Computed values

* Ag2PdO2 (C2/m, no. 12), (110) slab, slab thickness = 8.5 Å: DFT-HSE06 electron affinity 5.0 eV
* InGa2As2Sb (Cm, no. 8), (010) slab, slab thickness = 8.4 Å: DFT-r2SCAN electron affinity 3.8 eV
* Sb2SSeTe, neutral Se-on-S antisite (site 2 of 2) in a sheet, 20-atom cell: DFT (LDA) electron affinity 4.9 eV
* NaLaTiO4 (P4/nmm, no. 129), (100) slab, slab thickness = 9.4 Å: AM05 electron affinity 2.0 eV